DFT results

r2SCAN meta-GGA predicts that CdZn3Se2Te2 [R3m, rhombohedral] (+0.75% uniaxial strain along [11-20]) has a total energy per atom referenced to zero strain of 0.287 meV atom⁻¹ and an axial stress under uniaxial loading (tensile positive) of 0.447 GPa.
EAM (force field) predicts that intermetallic Au3Cu [I4/mmm, tetragonal] (remark: without LO-TO splitting) has a maximum zone-center phonon frequency (no LO-TO splitting) of 171 1/cm.
vdW-DF3-opt1 predicts that Mg2CdZnTeSe3 [Pmm2, orthorhombic] has a V/N of 27 Å3/atom.
r2SCAN meta-GGA gives barium nickel phosphide (BaNi2P2) [I4/mmm, tetragonal] (+3.6% biaxial strain in the (001) plane, other dimensions held) (remark: without LO-TO splitting) a maximum zone-center phonon frequency (no LO-TO splitting) of 309 1/cm.
DFT-LDA gives Al2CF2 [P-3m1] (remark: doubtful) a static relative permittivity of 20.
HSE06@PBE predicts that Cs2GeF6 [Fm-3m, cubic] has a computed minimum direct band gap of 8.691 eV.
rev-vdW-DF2 predicts that NiAs-type AuSn (-0.5% uniaxial strain along [0001]) has an electronic density of states near the Fermi level (within about 0.2 eV) of 0.341 states/eV per atom, an average electron speed at the Fermi level of 11.34 10⁵ m/s, a total energy per atom referenced to zero strain of 0.178 meV atom⁻¹ and an axial stress under uniaxial loading (tensile positive) of -0.576 GPa.
mBEEF gives hexagonal perovskite CsVCl3 (remark: not the ground state) a maximum site-projected spin moment of 2.685 Bohr magnetons. In experiments on it, the ordered moment is 1.9 μB (CsNiCl3 type, single crystal, for V, extrapolated to 0 K).
SG4 predicts that YScInN3 [P3m1] (-1.5% biaxial strain in the (10-10) plane) has a V/N of 12 Å3/atom.
HSE06 hybrid DFT predicts that Cs5H3F2 [C2/m, monoclinic] (-2.4% biaxial strain in the (001) plane) has a computed minimum direct band gap of 3.883 eV.
GGA-PBEsol gives Lu2O2HF [R3m, rhombohedral] a maximum zone-centre vibrational frequency of the computational cell of 1020 1/cm and an alloy formation enthalpy from the R-3m parent compounds LuOH and LuOF of 14.74 meV atom⁻¹.
GGA-PBEsol predicts that gallium aluminum antimonide (GaAl2Sb3) [C222, orthorhombic] has a formation enthalpy of -0.1 eV per atom.